DFT results

## bare (010) surface of NiSi (space group Pnma, b < a and b < c), Zr atom (bonded to 3 N and 5 C, and to Si and Ni of the surface) of intact adsorbed ZrCp(NMe2)3, at a coverage of 0.44/nm²
PBEsol ΔSCF on r²SCAN+rVV10 geometries results
remark: its lab check passed, but had no case like this; the thin slab distorts; the surface is metastable, as it has a lower form; partly dissociated, with a bond stretched by over 18%; its calibration, in a metal, may not carry over; less sure for a transition metal in a compound
binding energy of the Zr 3d5/2 photoemission line (zero at the Fermi level, calibrated using one measured line): 180.64 eV

## low-cristobalite SiO2 (101) facet terminated by single silanols at 4.9/nm², Zr atom (in Cl2Zr; bonded to 2 Cl, and to 2 O of the surface) of the adsorbed product of the step O-H* + O-ZrCl3* → (O)2ZrCl2* + HCl (earlier: ZrCl4 binds at O-H and loses Cl as HCl), at a coverage of 0.61/nm²
HSE06 ΔSCF on r²SCAN+rVV10 geometries results
remark: its lab check passed, but had no case like this; its calibration, in a metal, may not carry over; the product may have lower forms; less sure for a transition metal in a compound
Zr 3d5/2 core-level binding energy (CLBE, from the surface's pre-adsorption vacuum level, aligned to one measured peak): 188.57 eV

## hydroxylated monoclinic ZrO2(-111), with 4.5 bridging OH per nm², surface Zr atom (bonded to 6 O, and to N of the adsorbate; 1.5 Å below the adsorbate-free surface's top heavy atom) beside intact adsorbed HNMe2, coverage 0.75 per nm²
PBEsol ΔSCF on r²SCAN+rVV10 geometries results
remark: its lab check passed, but had no case like this; its calibration, in a metal, may not carry over; less sure for a transition metal in a compound
Zr 3d5/2 core-level binding energy (CLBE, from the surface's pre-adsorption vacuum level, aligned to one measured peak): 185.53 eV

## bare Cu(111), Zr atom (bonded to 4 N, and to Cu of the surface) of intact adsorbed Zr(NEtMe)4, coverage 0.67 per nm²
RPBE ΔSCF on r²SCAN+rVV10 geometries results
remark: its lab check passed, but had no case like this; its calibration, in a metal, may not carry over; less sure for a transition metal in a compound
binding energy of the Zr 3d5/2 photoemission line (zero at the Fermi level, calibrated using one measured line): 180.38 eV